rhombohedral Bi2CuRuO6 (R3), 6 GPa by LDA (remark: not the ground state; doubtful) => volume 11.3 Å³ per atom